DFT results

According to LDA, L11 NiCu [R-3m] has a density of electronic states g(E) within roughly 0.2 eV on either side of the Fermi level of 0.834 states/eV per atom and a ⟨vF⟩ of 3.534 10⁵ m/s.

At the r2SCAN level, the (110) facet of B2 MgSc [Pm-3m] (7.6 Å thick) shows a density of electronic states g(E) within roughly 0.2 eV on either side of the Fermi level of 1.398 states/eV per atom.

According to LDA (VWN), S4 Ti1 V1 [P2/m] has a density of electronic states g(E) within roughly 0.2 eV on either side of the Fermi level of 0.591 states/eV per atom.

According to LDA, Ge1 Si1 W1 [I4mm] has a density of electronic states g(E) within roughly 0.2 eV on either side of the Fermi level of 0.158 states/eV per atom and a ⟨vF⟩ of 4.983 10⁵ m/s.